Simulation summary

According to DFT (PBEsol), a neutral oxygen-site vacancy (next to 1 Ti and 1 Zr) in Pb2ZrTiO6 [Amm2] (30-atom cell, from the pure elements) (remark: doubtful: it includes the strain energy of another functional's geometry) has an E_form of 5.04 eV.

At the DFT (PBE) level, a neutral oxygen-site vacancy (4-fold site) in hexagonal La2O3 [P-3m1] (30-atom cell, O-rich) shows an E_form of 6.43 eV.

According to MACE-MPA-0 (machine-learned potential), a neutral zinc-site vacancy (site 2 of 3) in 6H-ZnS (36-atom cell, S-rich) has an E_form of 2.24 eV.

At the DFT (PBEsol) level, a neutral indium-site vacancy (next to 8 In and 4 La) in LiLaIn6 [P4/mmm] (32-atom cell, from the pure elements) shows an E_form of 0.89 eV.

At the DFT (PBEsol) level, a neutral Ti-on-Co antisite in TiNbCo4 [F-43m] (24-atom cell, from the pure elements) shows an E_form of 0.01 eV.

According to r2SCAN meta-GGA, a neutral nitrogen-site vacancy in Ba3N [P-31m] (24-atom cell, Ba-rich) has an E_form of 0.56 eV.

According to DFT (PBEsol), a neutral copper-site vacancy (6-fold site) in CaCu5-type LaCu5 (36-atom cell, La-rich) has an E_form of 0.77 eV.

According to DFT (PBE), a neutral aluminum-site vacancy (site 2 of 3) in GaAl3B2N6 [Cm] (36-atom cell, from the pure elements) has an E_form of 7.48 eV.

At the DFT (PBE) level, a neutral tin-on-titanium antisite (site 2 of 3) in Ti5SnN6 [C2/m] (24-atom cell, from the pure elements) shows an E_form of 6.66 eV.

At the r2SCAN meta-GGA level, a neutral aluminum-site vacancy in AlN (36-atom cell, Al-rich) (remark: doubtful: it includes the strain energy of another functional's geometry) shows an E_form of 9.53 eV.

At the WC level, a neutral carbon interstitial in TiCrC2 [R-3m] (28-atom cell, from the pure elements) (remark: doubtful: it includes the strain energy of another functional's geometry) shows an E_form of 3.61 eV.

According to r2SCAN meta-GGA, a neutral boron-on-aluminum antisite in RuAl2B6 [R-3m] (36-atom cell, from the pure elements) has an E_form of 0.22 eV.